First-principles data

Compound & Case & Method & Remark & First (lowest) phonon-scattering resonance frequency, from phase shifts, whether sharp or broad [THz] \\
\hline
4H-SiC & $\mathrm{Ga_{C}}$, 4H phase, C h-site, charge state 0, spin magnetic moment 1 μ$_B$ & HSE06 (partly with r2SCAN force constants) + T-matrix & not checked against measurements; leaves out scattering by the defect's spin or reorientation; rough, as its electronic state depends on the k-points & 3.7 \\
bromellite (BeO) & $\mathrm{B_{i}}$, defect charge of +3 & PBEsol (partly with r2SCAN force constants) + T-matrix & not checked against measurements; the defect's scattering is probably a little low; a charged defect's resonance can depend on the cell's size & 5.6 \\
zinc-blende GaAs & $\mathrm{Zn_{i}}$, defect charge of +2 & r2SCAN + T-matrix & not checked against measurements; the defect's scattering is probably a little low; a charged defect's resonance can depend on the cell's size & 3.5 \\